| compound | functional | remark | E<sub>b</sub> of the adatom relative to the free atom (negative = bound) [eV] |
|---|---|---|---|
| a single Cu adatom on two layers of pseudomorphic Co on Cu(100) | r2SCAN+rVV10 | this method missed its lab check on metal adatoms; the added element's arrangement is assumed | -3.431 |